Simulation summary

amorphous 1:3:6 indium-gallium-zinc oxide, Ga atom (neighbours O at 1.82, 1.83 and 1.90 Å; H at 1.70 Å; nearest metal Zn at 3.08 Å; 1.7 Å from the defect) at an O vacancy holding one H (charge +1; as H on metal; the missing O was bonded to 1 Ga and 2 Zn; nearest metals Zn at 1.8 Å, Ga at 1.8 Å, Ga at 2.8 Å, Zn at 2.9 Å and Zn at 3.4 Å) by LAK on r2SCAN geometries (remark: such values missed their lab check; a learned potential made the glass) => ⁷¹Ga quadrupole coupling constant (C_Q) -18.2 MHz, quadrupolar asymmetry parameter η$_Q$ 0.82
amorphous ternary oxide containing gallium and zinc in a mole ratio of 1 to 5, Ga atom (with a share of the trapped electrons; neighbours O at 1.87, 1.90 and 1.94 Å; nearest metal Ga at 2.51 Å; 1.76 Å from the defect) at an O vacancy (charge 0; the missing O was bonded to 2 Ga and 1 Zn; nearest metals Ga at 1.6 Å, Ga at 1.8 Å, Zn at 2.5 Å, Zn at 3.0 Å and Zn at 3.4 Å) by r²SCAN (remark: such values missed their lab check; a learned potential made the glass) => ⁷¹Ga quadrupole coupling constant (C_Q) -13.4 MHz, quadrupolar asymmetry parameter η$_Q$ 0.30
amorphous ternary oxide containing gallium and zinc in a mole ratio of 1 to 1, Ga atom (bonded to 4 O; 3.75 Å from the defect) at interstitial H (charge -1; as H on metal; nearest metals Zn at 1.6 Å, Zn at 2.2 Å, Zn at 2.4 Å, Zn at 2.8 Å and Ga at 2.8 Å) by r²SCAN (remark: such values missed their lab check; a learned potential made the glass; usually not the lowest form at this charge; includes a lasting rearrangement of the glass) => ⁷¹Ga quadrupole coupling constant (C_Q) -34.9 MHz, quadrupolar asymmetry parameter η$_Q$ 0.27
amorphous ternary oxide containing indium and gallium in a mole ratio of 1 to 5, Ga atom (bonded to 4 O; to 5 O without the defect; 3.92 Å from the defect) at an O vacancy holding one H (charge -1; as H on metal; the missing O was bonded to 3 Ga; nearest metals Ga at 1.8 Å, Ga at 1.8 Å, Ga at 2.6 Å, Ga at 3.4 Å and Ga at 3.5 Å) by HSE06 on r2SCAN geometries (remark: such values missed their lab check; a learned potential made the glass; metals trap two of the electrons, and in HSE06 such forms are almost never as stable as charge +1; includes a lasting rearrangement of the glass) => ⁷¹Ga quadrupole coupling constant (C_Q) -26.1 MHz